* In2GaAlSb4 (space group P3m1): PET-OMAD-S (machine-learned potential) C44 19.25 GPa, Poisson's ratio from the Hill-averaged bulk and shear moduli 0.289, estimated Vickers hardness (empirical correlation) 3.308 GPa, aggregate compressional wave velocity V$_P$ 3.723 km s⁻¹, polycrystalline shear wave velocity 2.026 km s⁻¹, elastic Debye temperature θ$_D$ 212.8 K
* CsTlY2Se4 (space group P-6m2): PET-OMAD-S (machine-learned potential) C44 23.26 GPa, Poisson's ratio from the Hill-averaged bulk and shear moduli 0.268, aggregate compressional wave velocity V$_P$ 3.429 km s⁻¹, polycrystalline shear wave velocity 1.929 km s⁻¹, elastic Debye temperature θ$_D$ 207.1 K
* rhombohedral ordered Hg$_{0.4}$Zn$_{0.6}$Se$_{0.8}$Te$_{0.2}$ (space group R3m, no. 160): PBEsol C44 15.42 GPa, Poisson's ratio from the Hill-averaged bulk and shear moduli 0.347, aggregate compressional wave velocity V$_P$ 3.434 km s⁻¹, polycrystalline shear wave velocity 1.664 km s⁻¹, elastic Debye temperature θ$_D$ 188.3 K
* hexagonal Sr$_3$BAsO$_3$ (space group P6$_3$/mmc, no. 194): SevenNet-l3i5 (machine-learned potential) C44 26.84 GPa, Poisson's ratio from the Hill-averaged bulk and shear moduli 0.254, aggregate compressional wave velocity V$_P$ 4.930 km s⁻¹, polycrystalline shear wave velocity 2.833 km s⁻¹, elastic Debye temperature θ$_D$ 344.4 K